Computed values

With r²SCAN + Boltzmann transport with a constant mean free path, we obtain for niobium indium carbide MAX phase (r2SCAN-relaxed structure) (remark: not checked against measurements) an orbital magnetoresistance with the field perpendicular to the current (three-axis average, field × mean free path = 100 T nm) of 1.1 %, an orbital magnetoresistance with the field perpendicular to the current (three-axis average, field × mean free path = 1000 T nm) of 28 %, a three-axis-averaged longitudinal orbital magnetoresistance at Bλ = 100 T·nm of 0.54 % and a three-axis-averaged longitudinal orbital magnetoresistance at Bλ = 1000 T·nm of 13 %.
With HSE06 + Boltzmann transport with a constant mean free path, we obtain for Pd<sub>5</sub>Ba<sub>2</sub>Ge<sub>4</sub> [Cmce] (DFT-r2SCAN optimised structure, c<sub>0</sub> < a<sub>0</sub> < b<sub>0</sub>) (remark: not checked against measurements) an orbital magnetoresistance with the field perpendicular to the current (three-axis average, field × mean free path = 100 T nm) of 3.9 %, an orbital magnetoresistance with the field perpendicular to the current (three-axis average, field × mean free path = 1000 T nm) of 71 %, a three-axis-averaged longitudinal orbital magnetoresistance at Bλ = 100 T·nm of 1.4 % and a three-axis-averaged longitudinal orbital magnetoresistance at Bλ = 1000 T·nm of 19 %.
Calculations on CaRhIn4 [Pmma] (r2SCAN structure, axes b < c < a) with r²SCAN + SOC + Boltzmann transport with a constant mean free path (remark: not checked against measurements) yield an orbital magnetoresistance with the field perpendicular to the current (three-axis average, field × mean free path = 100 T nm) of 2.1 %, an orbital magnetoresistance with the field perpendicular to the current (three-axis average, field × mean free path = 1000 T nm) of 50 %, a three-axis-averaged longitudinal orbital magnetoresistance at Bλ = 100 T·nm of 0.47 % and a three-axis-averaged longitudinal orbital magnetoresistance at Bλ = 1000 T·nm of 9.2 %.
Calculations on GaMg [I4<sub>1</sub>/a] (r2SCAN-relaxed structure) with r²SCAN + SOC + Boltzmann transport with a constant mean free path (remark: not checked against measurements) yield an orbital magnetoresistance with the field perpendicular to the current (three-axis average, field × mean free path = 100 T nm) of 3.4 %, an orbital magnetoresistance with the field perpendicular to the current (three-axis average, field × mean free path = 1000 T nm) of 63 %, a three-axis-averaged longitudinal orbital magnetoresistance at Bλ = 100 T·nm of 2.0 % and a three-axis-averaged longitudinal orbital magnetoresistance at Bλ = 1000 T·nm of 29 %.
Calculations on Cu<sub>2</sub>YLiP<sub>2</sub> [P-3m1] (r2SCAN-relaxed structure) with r²SCAN + Boltzmann transport with a constant mean free path (remark: not checked against measurements) yield an orbital magnetoresistance with the field perpendicular to the current (three-axis average, field × mean free path = 100 T nm) of 2.2 %, an orbital magnetoresistance with the field perpendicular to the current (three-axis average, field × mean free path = 1000 T nm) of 110 %, a three-axis-averaged longitudinal orbital magnetoresistance at Bλ = 100 T·nm of 0.84 % and a three-axis-averaged longitudinal orbital magnetoresistance at Bλ = 1000 T·nm of 26 %.
With PBEsol + Boltzmann transport with a constant mean free path, we obtain for β-Pt<sub>3</sub>Nb (structure optimized with r2SCAN, axes chosen so that c > b > a) (remark: not checked against measurements) an orbital magnetoresistance with the field perpendicular to the current (three-axis average, field × mean free path = 100 T nm) of 1.8 %, an orbital magnetoresistance with the field perpendicular to the current (three-axis average, field × mean free path = 1000 T nm) of 56 %, a three-axis-averaged longitudinal orbital magnetoresistance at Bλ = 100 T·nm of 0.86 % and a three-axis-averaged longitudinal orbital magnetoresistance at Bλ = 1000 T·nm of 20 %.
Calculations on Sn<sub>2</sub>Ga<sub>3</sub>Ni<sub>5</sub> [Cmcm] (structure optimized with r2SCAN, axes chosen so that b > c > a) with HSE06 + Boltzmann transport with a constant mean free path (remark: not checked against measurements) yield an orbital magnetoresistance with the field perpendicular to the current (three-axis average, field × mean free path = 100 T nm) of 3.4 %, an orbital magnetoresistance with the field perpendicular to the current (three-axis average, field × mean free path = 1000 T nm) of 63 %, a three-axis-averaged longitudinal orbital magnetoresistance at Bλ = 100 T·nm of 2.0 % and a three-axis-averaged longitudinal orbital magnetoresistance at Bλ = 1000 T·nm of 25 %.
Calculations on La3Pd4 [R-3] (r2SCAN structure) with PBEsol + Boltzmann transport with a constant mean free path (remark: not checked against measurements) yield an orbital magnetoresistance with the field perpendicular to the current (three-axis average, field × mean free path = 100 T nm) of 3.7 %, an orbital magnetoresistance with the field perpendicular to the current (three-axis average, field × mean free path = 1000 T nm) of 94 %, a three-axis-averaged longitudinal orbital magnetoresistance at Bλ = 100 T·nm of 2.0 % and a three-axis-averaged longitudinal orbital magnetoresistance at Bλ = 1000 T·nm of 39 %.
Calculations on InMo6S8 [R-3] (r2SCAN structure) with LAK + Boltzmann transport with a constant mean free path (remark: not checked against measurements) yield an orbital magnetoresistance with the field perpendicular to the current (three-axis average, field × mean free path = 100 T nm) of 1.3 %, an orbital magnetoresistance with the field perpendicular to the current (three-axis average, field × mean free path = 1000 T nm) of 42 %, a three-axis-averaged longitudinal orbital magnetoresistance at Bλ = 100 T·nm of 0.72 % and a three-axis-averaged longitudinal orbital magnetoresistance at Bλ = 1000 T·nm of 17 %.
Calculations on Cd<sub>2</sub>Ba [Imma] (structure optimized with r2SCAN, axes chosen so that c > b > a) with LAK + Boltzmann transport with a constant mean free path (remark: not checked against measurements) yield an orbital magnetoresistance with the field perpendicular to the current (three-axis average, field × mean free path = 100 T nm) of 4.5 %, an orbital magnetoresistance with the field perpendicular to the current (three-axis average, field × mean free path = 1000 T nm) of 88 %, a three-axis-averaged longitudinal orbital magnetoresistance at Bλ = 100 T·nm of 2.3 % and a three-axis-averaged longitudinal orbital magnetoresistance at Bλ = 1000 T·nm of 28 %.
Calculations on Heusler GaNbNi<sub>2</sub> (r2SCAN-relaxed structure) with r²SCAN + Boltzmann transport with a constant mean free path (remark: not checked against measurements; the lattice has imaginary phonons at 295 K in one or more functionals) yield an orbital magnetoresistance with the field perpendicular to the current (three-axis average, field × mean free path = 100 T nm) of 0.58 %, an orbital magnetoresistance with the field perpendicular to the current (three-axis average, field × mean free path = 1000 T nm) of 35 %, a three-axis-averaged longitudinal orbital magnetoresistance at Bλ = 100 T·nm of 0.21 % and a three-axis-averaged longitudinal orbital magnetoresistance at Bλ = 1000 T·nm of 4.1 %.
With r²SCAN + Boltzmann transport with a constant mean free path, we obtain for half-Heusler SnAuMg [F-43m] (r2SCAN-relaxed structure) (remark: not checked against measurements) an orbital magnetoresistance with the field perpendicular to the current (three-axis average, field × mean free path = 100 T nm) of 0.74 %, an orbital magnetoresistance with the field perpendicular to the current (three-axis average, field × mean free path = 1000 T nm) of 23 %, a three-axis-averaged longitudinal orbital magnetoresistance at Bλ = 100 T·nm of 0.87 % and a three-axis-averaged longitudinal orbital magnetoresistance at Bλ = 1000 T·nm of 20 %.
With r²SCAN + Boltzmann transport with a constant mean free path, we obtain for titanium diantimonide [I4/mcm] (r2SCAN-relaxed structure) (remark: not checked against measurements) an orbital magnetoresistance with the field perpendicular to the current (three-axis average, field × mean free path = 100 T nm) of 3.2 %, an orbital magnetoresistance with the field perpendicular to the current (three-axis average, field × mean free path = 1000 T nm) of 100 %, a three-axis-averaged longitudinal orbital magnetoresistance at Bλ = 100 T·nm of 2.6 % and a three-axis-averaged longitudinal orbital magnetoresistance at Bλ = 1000 T·nm of 42 %.
Calculations on CaAg2 [Imma] (r2SCAN structure, axes a < b < c) with r²SCAN + Boltzmann transport with a constant mean free path (remark: not checked against measurements) yield an orbital magnetoresistance with the field perpendicular to the current (three-axis average, field × mean free path = 100 T nm) of 2.5 %, an orbital magnetoresistance with the field perpendicular to the current (three-axis average, field × mean free path = 1000 T nm) of 50 %, a three-axis-averaged longitudinal orbital magnetoresistance at Bλ = 100 T·nm of 1.5 % and a three-axis-averaged longitudinal orbital magnetoresistance at Bλ = 1000 T·nm of 23 %.
With r²SCAN + Boltzmann transport with a constant mean free path, we obtain for Co<sub>3</sub>ZrB<sub>2</sub> [R-3m] (r2SCAN-relaxed structure) (remark: not checked against measurements) an orbital magnetoresistance with the field perpendicular to the current (three-axis average, field × mean free path = 100 T nm) of 1.4 %, an orbital magnetoresistance with the field perpendicular to the current (three-axis average, field × mean free path = 1000 T nm) of 32 %, a three-axis-averaged longitudinal orbital magnetoresistance at Bλ = 100 T·nm of 0.69 % and a three-axis-averaged longitudinal orbital magnetoresistance at Bλ = 1000 T·nm of 11 %.
Calculations on TiLa<sub>3</sub>Sb<sub>5</sub> [P6<sub>3</sub>/mcm] (r2SCAN-relaxed structure) with HSE06 + Boltzmann transport with a constant mean free path (remark: not checked against measurements; without dispersion, so weakly bound layers or chains may lie too far apart) yield an orbital magnetoresistance with the field perpendicular to the current (three-axis average, field × mean free path = 100 T nm) of 3.4 %, an orbital magnetoresistance with the field perpendicular to the current (three-axis average, field × mean free path = 1000 T nm) of 58 %, a three-axis-averaged longitudinal orbital magnetoresistance at Bλ = 100 T·nm of 2.3 % and a three-axis-averaged longitudinal orbital magnetoresistance at Bλ = 1000 T·nm of 33 %.
With HSE06 + Boltzmann transport with a constant mean free path, we obtain for ScOs3B4 [Cmcm] (r2SCAN structure, axes a < c < b) (remark: not checked against measurements) an orbital magnetoresistance with the field perpendicular to the current (three-axis average, field × mean free path = 100 T nm) of 0.48 %, an orbital magnetoresistance with the field perpendicular to the current (three-axis average, field × mean free path = 1000 T nm) of 23 %, a three-axis-averaged longitudinal orbital magnetoresistance at Bλ = 100 T·nm of 0.17 % and a three-axis-averaged longitudinal orbital magnetoresistance at Bλ = 1000 T·nm of 9.5 %.
Calculations on Cu<sub>4</sub>Zr<sub>3</sub>Si<sub>2</sub> [P-62m] (r2SCAN-relaxed structure) with r²SCAN + Boltzmann transport with a constant mean free path (remark: not checked against measurements) yield an orbital magnetoresistance with the field perpendicular to the current (three-axis average, field × mean free path = 100 T nm) of 2.5 %, an orbital magnetoresistance with the field perpendicular to the current (three-axis average, field × mean free path = 1000 T nm) of 76 %, a three-axis-averaged longitudinal orbital magnetoresistance at Bλ = 100 T·nm of 0.90 % and a three-axis-averaged longitudinal orbital magnetoresistance at Bλ = 1000 T·nm of 14 %.
With HSE06 + Boltzmann transport with a constant mean free path, we obtain for full-Heusler Ga<sub>2</sub>IrLi (r2SCAN-relaxed structure) (remark: not checked against measurements) an orbital magnetoresistance with the field perpendicular to the current (three-axis average, field × mean free path = 100 T nm) of 0.35 %, an orbital magnetoresistance with the field perpendicular to the current (three-axis average, field × mean free path = 1000 T nm) of 14 %, a three-axis-averaged longitudinal orbital magnetoresistance at Bλ = 100 T·nm of 0.28 % and a three-axis-averaged longitudinal orbital magnetoresistance at Bλ = 1000 T·nm of 11 %.
Calculations on NaCl-type lutetium bismuthide (r2SCAN-relaxed structure) with LAK + Boltzmann transport with a constant mean free path (remark: not checked against measurements; without dispersion, so weakly bound layers or chains may lie too far apart) yield an orbital magnetoresistance with the field perpendicular to the current (three-axis average, field × mean free path = 100 T nm) of 1.5 %, an orbital magnetoresistance with the field perpendicular to the current (three-axis average, field × mean free path = 1000 T nm) of 82 %, a three-axis-averaged longitudinal orbital magnetoresistance at Bλ = 100 T·nm of 0.10 % and a three-axis-averaged longitudinal orbital magnetoresistance at Bλ = 1000 T·nm of 2.3 %.
Calculations on CdRuY<sub>4</sub> [F-43m] (r2SCAN-relaxed structure) with LAK + Boltzmann transport with a constant mean free path (remark: not checked against measurements) yield an orbital magnetoresistance with the field perpendicular to the current (three-axis average, field × mean free path = 100 T nm) of 7.4 %, an orbital magnetoresistance with the field perpendicular to the current (three-axis average, field × mean free path = 1000 T nm) of 180 %, a three-axis-averaged longitudinal orbital magnetoresistance at Bλ = 100 T·nm of 3.1 % and a three-axis-averaged longitudinal orbital magnetoresistance at Bλ = 1000 T·nm of 27 %.
Calculations on ScRh3Si7 [R-3c] (r2SCAN structure) with HSE06 + Boltzmann transport with a constant mean free path (remark: not checked against measurements) yield an orbital magnetoresistance with the field perpendicular to the current (three-axis average, field × mean free path = 100 T nm) of 1.4 %, an orbital magnetoresistance with the field perpendicular to the current (three-axis average, field × mean free path = 1000 T nm) of 86 %, a three-axis-averaged longitudinal orbital magnetoresistance at Bλ = 100 T·nm of 0.49 % and a three-axis-averaged longitudinal orbital magnetoresistance at Bλ = 1000 T·nm of 15 %.
Calculations on InAuLu [P-62m] (r2SCAN-relaxed structure) with LAK + Boltzmann transport with a constant mean free path (remark: not checked against measurements) yield an orbital magnetoresistance with the field perpendicular to the current (three-axis average, field × mean free path = 100 T nm) of 1.5 %, an orbital magnetoresistance with the field perpendicular to the current (three-axis average, field × mean free path = 1000 T nm) of 34 %, a three-axis-averaged longitudinal orbital magnetoresistance at Bλ = 100 T·nm of 0.80 % and a three-axis-averaged longitudinal orbital magnetoresistance at Bλ = 1000 T·nm of 13 %.
With PBEsol + Boltzmann transport with a constant mean free path, we obtain for HfAu3 [Pmmn] (r2SCAN structure, axes a < c < b) (remark: not checked against measurements) an orbital magnetoresistance with the field perpendicular to the current (three-axis average, field × mean free path = 100 T nm) of 1.8 %, an orbital magnetoresistance with the field perpendicular to the current (three-axis average, field × mean free path = 1000 T nm) of 37 %, a three-axis-averaged longitudinal orbital magnetoresistance at Bλ = 100 T·nm of 0.89 % and a three-axis-averaged longitudinal orbital magnetoresistance at Bλ = 1000 T·nm of 14 %.
With r²SCAN + SOC + Boltzmann transport with a constant mean free path, we obtain for skutterudite NiSb<sub>3</sub> (r2SCAN-relaxed structure) (remark: not checked against measurements) an orbital magnetoresistance with the field perpendicular to the current (three-axis average, field × mean free path = 100 T nm) of 2.9 %, an orbital magnetoresistance with the field perpendicular to the current (three-axis average, field × mean free path = 1000 T nm) of 44 %, a three-axis-averaged longitudinal orbital magnetoresistance at Bλ = 100 T·nm of 1.1 % and a three-axis-averaged longitudinal orbital magnetoresistance at Bλ = 1000 T·nm of 14 %.
Calculations on Al<sub>7</sub>Au<sub>3</sub>Lu [R-3c] (r2SCAN-relaxed structure) with HSE06 + Boltzmann transport with a constant mean free path (remark: not checked against measurements) yield an orbital magnetoresistance with the field perpendicular to the current (three-axis average, field × mean free path = 100 T nm) of 2.3 %, an orbital magnetoresistance with the field perpendicular to the current (three-axis average, field × mean free path = 1000 T nm) of 53 %, a three-axis-averaged longitudinal orbital magnetoresistance at Bλ = 100 T·nm of 1.5 % and a three-axis-averaged longitudinal orbital magnetoresistance at Bλ = 1000 T·nm of 29 %.
With PBEsol + Boltzmann transport with a constant mean free path, we obtain for LuPdIn [P-62m] (r2SCAN structure) (remark: not checked against measurements) an orbital magnetoresistance with the field perpendicular to the current (three-axis average, field × mean free path = 100 T nm) of 2.5 %, an orbital magnetoresistance with the field perpendicular to the current (three-axis average, field × mean free path = 1000 T nm) of 51 %, a three-axis-averaged longitudinal orbital magnetoresistance at Bλ = 100 T·nm of 1.0 % and a three-axis-averaged longitudinal orbital magnetoresistance at Bλ = 1000 T·nm of 16 %.
Calculations on B2 RhAl [Pm-3m] (r2SCAN structure) with r²SCAN + SOC + Boltzmann transport with a constant mean free path (remark: not checked against measurements) yield an orbital magnetoresistance with the field perpendicular to the current (three-axis average, field × mean free path = 100 T nm) of 0.69 %, an orbital magnetoresistance with the field perpendicular to the current (three-axis average, field × mean free path = 1000 T nm) of 27 %, a three-axis-averaged longitudinal orbital magnetoresistance at Bλ = 100 T·nm of 0.10 % and a three-axis-averaged longitudinal orbital magnetoresistance at Bλ = 1000 T·nm of 2.0 %.
Calculations on fluorite-type platinum dialuminide [Fm-3m] (r2SCAN-relaxed structure) with r²SCAN + Boltzmann transport with a constant mean free path (remark: not checked against measurements) yield an orbital magnetoresistance with the field perpendicular to the current (three-axis average, field × mean free path = 100 T nm) of 0.35 %, an orbital magnetoresistance with the field perpendicular to the current (three-axis average, field × mean free path = 1000 T nm) of 14 %, a three-axis-averaged longitudinal orbital magnetoresistance at Bλ = 100 T·nm of 0.31 % and a three-axis-averaged longitudinal orbital magnetoresistance at Bλ = 1000 T·nm of 9.5 %.
With r²SCAN + SOC + Boltzmann transport with a constant mean free path, we obtain for tetragonal dimolybdenum boride (r2SCAN-relaxed structure) (remark: not checked against measurements; the lattice has imaginary phonons at 295 K in one or more functionals) an orbital magnetoresistance with the field perpendicular to the current (three-axis average, field × mean free path = 100 T nm) of 1.6 %, an orbital magnetoresistance with the field perpendicular to the current (three-axis average, field × mean free path = 1000 T nm) of 43 %, a three-axis-averaged longitudinal orbital magnetoresistance at Bλ = 100 T·nm of 0.67 % and a three-axis-averaged longitudinal orbital magnetoresistance at Bλ = 1000 T·nm of 14 %.
Calculations on YCu2Si2 [I4/mmm] (r2SCAN structure) with r²SCAN + Boltzmann transport with a constant mean free path (remark: not checked against measurements) yield an orbital magnetoresistance with the field perpendicular to the current (three-axis average, field × mean free path = 100 T nm) of 0.73 %, an orbital magnetoresistance with the field perpendicular to the current (three-axis average, field × mean free path = 1000 T nm) of 23 %, a three-axis-averaged longitudinal orbital magnetoresistance at Bλ = 100 T·nm of 0.58 % and a three-axis-averaged longitudinal orbital magnetoresistance at Bλ = 1000 T·nm of 20 %.
Calculations on zirconium tritelluride [P2<sub>1</sub>/m] (r2SCAN-relaxed structure, b < a < c) with r²SCAN + SOC + Boltzmann transport with a constant mean free path (remark: not checked against measurements; without dispersion, so weakly bound layers or chains may lie too far apart) yield an orbital magnetoresistance with the field perpendicular to the current (three-axis average, field × mean free path = 100 T nm) of 1.5 %, an orbital magnetoresistance with the field perpendicular to the current (three-axis average, field × mean free path = 1000 T nm) of 49 %, a three-axis-averaged longitudinal orbital magnetoresistance at Bλ = 100 T·nm of 0.82 % and a three-axis-averaged longitudinal orbital magnetoresistance at Bλ = 1000 T·nm of 14 %.